Computed values

Formula & Symmetry & System & Method & Remark & ¹³C hyperfine tensor eigenvalue with the smallest absolute value [MHz] & ¹³C hyperfine tensor eigenvalue with the second-largest absolute value [MHz] & A(¹³C) principal value (largest in magnitude) [MHz] & Core contribution to A$_{iso}$(¹³C) [MHz] \\
\hline
C & Fd-3m & F on C's site, charge 0, spin 3/2, about C3v symmetry, nucleus: C with 4 C at 1.54 to 1.55 Å, 2.53 Å from the atom with the most spin, mean of 3 alike & HSE06 & a state with opposed spins is lower; not HSE06's ground state & 4.13 & 5.23 & 5.49 & -0.72 \\
4H-SiC & P63mc & interstitial Ni, 4H polytype, charge +2, spin 1, about C3v symmetry, nucleus: C with 4 Si at 1.91 to 1.98 Å and 1 Ni at 2.09 Å, 2.09 Å from the atom with the most spin, mean of 3 alike & HSE06 & - & 13.6 & 13.8 & 25.3 & -2.36 \\